Compound	Space group	Method	Result
orthorhombic AuBiNa2	#63	r2SCAN+rVV10	energy spacing of the two uppermost valence bands 0.17 eV
C19H16N2O2S	P-1	r2SCAN+rVV10	C–H nearest-neighbor distance 1.08 Å; C–O nearest-neighbor distance 1.20 Å; C–N nearest-neighbor distance 1.31 Å; dNN(C–C) 1.37 Å; C–S nearest-neighbor distance 1.73 Å
VPO4	P63mc	r2SCAN+U	V 3d orbital occupancy per atom 3.0; band center ε_3d − E_VBM of occupied V states -2.87 eV; P 3p orbital occupancy per atom 1.0; band center ε_3p − E_VBM of occupied P states -7.10 eV; O 2p orbital occupancy per atom 5.1; band center ε_2p − E_VBM of occupied O states -4.86 eV
monoclinic S5Sc6	#12	r²SCAN	elastic stiffness C44 66.9 GPa; elastic stiffness C55 70.2 GPa; elastic stiffness C66 49.5 GPa; elastic stiffness C15 -22.2 GPa; elastic stiffness C25 20.0 GPa; elastic stiffness C35 0.0 GPa